DFT results

scission of surface-bound RuH$_2$(PF$_3$) into surface-bound RuH$_2$ and PF$_3$ on Ru(0001) | r2SCAN+rVV10//rev-vdW-DF2 (remark: this method puts whole depositions too far uphill) | reaction energy with each species adsorbed separately: -0.48 eV
2H-molybdenum(IV) selenide, substitutional Ga impurity at the Mo site | r2SCAN+rVV10 with HSE06 band edges (remark: this method missed its lab check) | trap level E$_t$ − E$_v$ (0/-): 0.54 eV | trap depth E$_c$ − E$_t$ (0/-): 0.86 eV | trap level E$_t$ − E$_v$ (-/2-): 0.97 eV | trap depth E$_c$ − E$_t$ (-/2-): 0.42 eV
the gas-phase ion-pair formation e⁻ + BF3(NCMe) → BF3⁻ + MeCN⁺ + e⁻, NCMe: acetonitrile | r2SCAN-D4//ωB97X-D3(BJ) (remark: not checked against measurements) | thermodynamic threshold (T = 0 K): 12.41 eV
cubic diindium trioxide, interstitial O, total magnetic moment 0 μB for q = +2 and 1 μB for q = +1, metastable configuration at q = +2 | DD-r2SCAN (remark: one vibration describes it poorly; such values missed their lab check) | effective harmonic phonon energy of the q = +2 potential energy curve in the +2/+1 configuration coordinate diagram: 56 meV | effective harmonic phonon energy of the q = +1 potential energy curve in the +2/+1 configuration coordinate diagram: 35 meV